Simulation summary

TeO3 in R-3c, (10-10) surface, 5.7 Å film by r2SCAN+D4 => EA 7.5 eV
SnHfS4 in P21/m, No. 11, two-dimensional structure, 1 layer by SCAN => EA 5.2 eV
AsP3 in Pm, No. 6, two-dimensional structure, 1 layer by rVV10 (remark: doubtful) => EA 4.1 eV
Co2BaF6(11-20) surface in P-31m, No. 162, 5.3 Å film by HISS => EA 1.9 eV
In4PAs3 in Pmn21, (100) surface, 8.5 Å film by r2SCAN meta-GGA => EA 3.9 eV
ZrCu2SSeTe(001) surface in C2/m, No. 12, 14.0 Å film by DFT (PBEsol) => EA 4.1 eV
GeP in R-3m, sheet, 4 layers by r2SCAN meta-GGA => EA 4.8 eV
Al2InP2Sb(100) surface in I-4m2, No. 119, 8.2 Å film by DFT-LDA => EA 4.2 eV
MgS (magnesium sulfide) in P42/mnm, No. 136, (101) facet, 10.5 Å film by r2SCAN meta-GGA => EA 2.8 eV
Y2MgF8(001) surface in C2/m, No. 12, 8.6 Å film by r2SCAN meta-GGA => EA 0.9 eV
TiRbSe2(001) surface in C2/c, No. 15, 5.5 Å film by DFT (PBEsol) => EA 3.7 eV
Pd2TeSe6(11-20) surface in P-31m, No. 162, 6.7 Å film by HSE06 hybrid DFT => EA 4.7 eV